Within r2SCAN+rVV10, rhombohedral Ba3Te2 (R-3m, rhombohedral) is found to have a L* of 46, a redness (a*) of 1, a b* coordinate in CIELAB colour space of -12 and a chroma C* of 12.

monoclinic C14H14S2 (P21, monoclinic) was studied in r2SCAN+rVV10, where its atomic volume equals 10.1 Å3/atom.

tetragonal Sn4Au3IrBa2 (P-4m2, tetragonal) was studied in DFT-r2SCAN, where its spectral width of the indefinite-permittivity range equals 0.00 eV and its ⟨ε2^inter⟩ (800–2500 nm) equals 30.

orthorhombic Ga4Mg4La3 (Immm, orthorhombic) was studied in DFT-r2SCAN, where its calculated bandgap equals 0.00 eV.

tetragonal Al4ZnNi (I41/amd, tetragonal) was studied in DFT-r2SCAN, where its L* equals 70, its redness (a*) equals -3, its b* coordinate in CIELAB colour space equals -22 and its chroma C* equals 23.

Within DFT-r2SCAN, Ba2Cu2RuO6 (C2/m) is found to have an E_form of -1.69 eV/atom.

Within DFT-r2SCAN, Ca11Re4O24 (I41) is found to have a magnetic moment of 0.05 μ_B/atom.

tetragonal ZnAu12Cu3 (P4/mmm, tetragonal) was studied in DFT-r2SCAN, where its average Bader charge of Cu equals 0.42 e, its average Bader charge of Au equals -0.16 e and its average Bader charge of Zn equals 0.71 e.

cubic Ir4Cu3O12 (Im-3, cubic) was studied in DFT-HSE06, where its magnitude of the largest Cu magnetic moment within atomic spheres equals 0.42 μB, its magnitude of the largest Ir magnetic moment within atomic spheres equals 0.39 μB and its magnitude of the largest O magnetic moment within atomic spheres equals 0.11 μB.

Within r2SCAN+U+rVV10, Mn2ZrF8·6H2O (C2/c) is found to have a calculated minimum direct band gap of 4.23 eV.

Within r2SCAN+rVV10, CsAuSe2 (P4/mbm) is found to have an in-plane (ab) hole effective mass of 1.1 m0 and a hole effective mass along [001] of 1.1 m0.

Within DFT-r2SCAN, monoclinic AlCu2Mg3La2 (Cm, monoclinic) is found to have a 5d-projected local density of states at the Fermi level per eV per lanthanum atom of 1.33, a 4f-projected local density of states at the Fermi level per eV per lanthanum atom of 0.11, a 3d-projected local density of states at the Fermi level per eV per copper atom of 0.067 and a 3p-projected local density of states at the Fermi level per eV per aluminum atom of 0.49.

tetragonal InAu4La2Ge3 (P-4m2, tetragonal) was studied in DFT-r2SCAN, where its reflectivity for light of wavelength 450 nm equals 50 %, its reflectivity for light of wavelength 550 nm equals 53 %, its reflectivity for light of wavelength 633 nm equals 56 % and its reflectivity for light of wavelength 650 nm equals 56 %.

Within DFT-r2SCAN, rhombohedral Zn2Au2Pd (R-3m, rhombohedral) is found to have a main component Vzz of the EFG tensor at Pd of -3.10 ×10²¹ V/m², a (Vxx − Vyy)/Vzz at the Pd site of 0.05, a magnitude of CQ(Pd) of 49.4 MHz, a highest NQR transition frequency for Pd of 14.8 MHz, a main component Vzz of the EFG tensor at Zn of 3.17 ×10²¹ V/m² and a (Vxx − Vyy)/Vzz at the Zn site of 0.01.

Within r2SCAN+U, orthorhombic FeF2 (Pbca, orthorhombic) is found to have a shortest Fe–F bond length of 2.03 angstrom.

hexagonal Al3CrZr3Ge2 (P-62m, hexagonal) was studied in DFT-r2SCAN, where its compression modulus equals 123 GPa.